According to DFT (LDA), tetragonal U$_3$Si has a calculated energy band gap of 0.0 eV. In the lab, it shows a band gap of 0 eV (metallic, no gap).
According to DFT-r2SCAN, Ga$_3$Sr$_2$ in Cmcm has a calculated energy band gap of 0.0 eV.
At the DFT-HSE06 level, a (101) film of CdO (about 10 Å thick, with Mg for the outermost Cd) shows a calculated energy band gap of 2.3 eV.
According to HISS, the Ag2KPSe4(1 0 0) surface in I-42m (t_film = 13.7 Å) has a calculated energy band gap of 2.2 eV.
At the DFT-HSE06 level, ordered Cd$_{0.5}$Zn$_{0.5}$S in Cm shows a calculated energy band gap of 2.5 eV.
At the DFT-r2SCAN level, Ag$_2$RhCa$_8$ in C2/m shows a calculated energy band gap of 0.0 eV.
At the DFT-HSE06 level, a (1 1 0)-oriented CuPtZr$_4$ surface in P4/mmm (d$_{slab}$ = 4.6 Å) shows a calculated energy band gap of 0.0 eV.
At the DFT-r2SCAN level, Al$_2$RhW in Cmmm shows a calculated energy band gap of 0.0 eV.
According to DFT-r2SCAN, CoCu$_2$Ba$_2$O$_2$S$_2$ in I4/mmm has a calculated energy band gap of 0.0 eV.
According to HISS, Ca3MnGa3Ge2 in P-62m has a calculated energy band gap of 0.0 eV.
According to DFT-HSE06, a (110)-cut slab of Cu$_2$RuY$_8$ (around 10 Å in thickness, indices relative to the ordered structure's axes, outermost Y exchanged for Gd) has a calculated energy band gap of 0.0 eV.
At the DFT-HSE06 level, Be2AlGaSi2N6 in P1 shows a calculated energy band gap of 6.1 eV.